r²SCAN predicts that Be diffusing by the vacancy mechanism in TiAlN2 (#141) (ordered compound, not a random alloy, X_N–V_N pair (X = migrating atom)) has a Bader charge of Be (in the lowest state) of -1.77 e, a magnetic moment of Be (in the lowest state) of 0 μB, a relaxation volume (in the lowest state) of 6.5 Å³, a shortest Be-Al distance (in the lowest state) of 2.11 Å and a shortest Be-Ti distance (in the lowest state) of 2.11 Å.
rev-vdW-DF2 gives the reaction Ru(cymene)(tmm)* → Ru(cyclo[C(C(CH3)2)CHCHC(CH3)CHCH])(tmm)* + H* on Ru(0001) precovered with 5.0 O per nm² (1.59 nm² cell, cymene: p-cymene, tmm: trimethylenemethane) (remark: this method missed its lab check on clean surfaces' barriers; any barrier to entering the layer is left out) an energy of the transition state relative to the gas-phase reactant of -0.97 eV.
G0W0 from r2SCAN + r2SCAN relaxation energies predicts that K at the Ga position in CuAu-I GaAlAs2 (ordered alloy) (remark: not converged with the cell's size; not checked against measurements) has a transition level above valence band (-1/-2) of 1.13 eV.
rev-vdW-DF2 predicts that PtCl2(CO)2 adsorbed on Si-terminated PtSi(011) (axes b < a < c) precovered with 5.7 I per nm² (1.58 nm² cell) (remark: this method missed its lab check on clean surfaces; the surface itself rearranges; it may split as it lands) has an adsorption energy (negative if bound) of -0.53 eV.
B3LYP-D4/C-PCM with no outer waters predicts that the [Ti(C6H5O)(OH)(H2O)4]²⁺ complex in water (octahedral, singlet, ligand bound by 1 phenolic O; ligand, in any protonation state: phenolate) has a highest harmonic wavenumber of 3820 cm-1.
LAK with a full core hole on r2SCAN geometries predicts that an O atom (neighbours Zn at 1.99 Å (which has 4 O), In at 2.03 Å (5 O), In at 2.08 Å (5 O)) in low-density amorphous InGaZnO4 (4.75 g/cm³) (pristine, quenched model 7, 1 eV broadening, energies calibrated against the measured ZnO peak) (remark: such values missed their lab check; a learned potential made the glass) has an onset of the O K-edge absorption (where the cross-section reaches 0.25 Mb) of 531.05 eV, a centroid of the O K-edge absorption (over 528 to 548 eV) of 538.08 eV, a peak energy of the O K-edge absorption (1st of 3 peaks) of 533.2 eV, a peak energy of the O K-edge absorption (2nd of 3 peaks) of 538.6 eV and a peak energy of the O K-edge absorption (3rd of 3 peaks) of 544.1 eV.
r2SCAN molecular dynamics predicts that the Ga PKA in gallium(III) antimonide (GaSb) (#216) (PKA bonded to 4 Sb, 144-atom supercell, 0 K, recoil along [-1 1 0.2], 43° from the direction to a bonded neighbor, impact parameter 0.6 Å relative to the Ga atom 4.3 Å ahead) has a greatest kinetic energy of any other atom (after a recoil of 6.91 eV) of 1.1 eV, a greatest kinetic energy of any other atom (after a recoil of 7.57 eV) of 1.0 eV and a greatest kinetic energy of any other atom (after a recoil of 8.29 eV) of 1.1 eV.
LAK on r2SCAN geometries gives a Ga atom (bonded to 4 O; 3.71 Å from the defect) at an O vacancy with one H 2.3 Å away (charge -1; as H on metal; the missing O was bonded to 2 Ga and 1 Zn; the metals nearest to the vacant site are Ga at 1.6 Å, Ga at 1.8 Å, Zn at 2.5 Å, Zn at 2.9 Å and Zn at 3.3 Å) in amorphous GaZnO_x (Ga/Zn = 1/5) (remark: such values missed their lab check; a learned potential made the glass; metals trap two of the electrons, and in HSE06 such forms are almost never as stable as charge +1) a quadrupole coupling C_Q of ⁷¹Ga of 12.1 MHz.
rev-vdW-DF2 predicts that an ordered monolayer of the carboxylic acid C13H10O2 (R-COOH → RCOO* + ½ H2, R = biphenyl-4-yl) on (111) face of bare rhodium (packing density 4.02 molecules/nm², 2 per supercell) (remark: not checked against measurements) has a reaction energy per molecule (from the uncoated surface and the gas, negative if favourable) of -1.50 eV, a reaction energy per area (from the uncoated surface and the gas, negative if favourable) of -6.0 eV/nm² and a work function of the uncoated surface of 5.45 eV.
r2SCAN+rVV10 with HSE06 band edges gives Er at the Sb position in BiSbTe3 (#10) (ordered alloy, Δμ_Er = 0 eV and Δμ_Sb = 0 eV relative to the elemental phases) (remark: an unsure finite-size correction; the guest's 4f shell is frozen; not checked against measurements) a formation energy with Fermi level at valence band top (charge 0) of -3.51 eV and a formation energy with Fermi level in mid gap of -3.51 eV.
PW6B95-D3(BJ)//ωB97X-D3(BJ) predicts that the product complex of the gas-phase protolysis Ir(Me-amd)(CO)2 + HI → IrI(CO)2 + HMe-amd (singlet; HMe-amd: N,N'-dimethylacetamidine, Me-amd: N,N'-dimethylacetamidinate) (remark: not checked against measurements) has an enthalpy at 298 K relative to the separated reactants of -153.2 kJ/mol.
HSE06 at r2SCAN's lattice gives a defect pair of H in an interstitial position and a P monovacancy in cubic gallium monophosphide (charge +2, C3v symmetry, local vibrational mode: the 2nd highest of 2, a bend or wag of H across its bond to Ga, 2-fold degenerate) a harmonic wavenumber (64-site cell, one k-point) of 561 cm-1.